wurtzite AlN, calcium–vacancy defect pair (Ca_{Al}–Vac_{N}), charge +1, spin 1/2, about Cs symmetry by PBEsol on HSE06 geometries => net spin on all the Al atoms 0.57 electrons, net spin on all the Ca atoms 0.16 electrons, net spin on all the N atoms 0.27 electrons
α-Al2O3 [R-3c], Hf on Al's site next to N on O's site, charge -1, spin 1/2, about C1 symmetry by r2SCAN on HSE06 geometries => net spin on all the Al atoms 0.05 electrons, net spin on all the Hf atoms 0.63 electrons, net spin on all the N atoms 0.00 electrons, net spin on all the O atoms 0.32 electrons